Calculated properties

HSE06@PBE predicts that Mg3ZnO4 [Pm-3m] (-1.2% uniaxial strain along [111]) has a calculated band gap E_g of 4.25 eV.

DFT (LDA) predicts that Ni4GeSi3 [R3] (remark: doubtful: it includes the strain energy of another functional's geometry) has a formation enthalpy of -0.40 eV per atom.

DFT (PBE) predicts that monoclinic MoMn3O8 [P2/m, no. 10] (+1% isotropic strain within the (001) plane) has a longest Mn–neighbour distance in the first coordination sphere of 1.981 Å and an out-of-plane strain ε_⊥ for the (001) orientation of -1.048 %.

DFT (r2SCAN) gives a nanosheet of NbSSe (uniaxial ΔL/L_0 = +3% along the in-plane direction orthogonal to a shortest lattice vector) a calculated band gap E_g of 0.00 eV.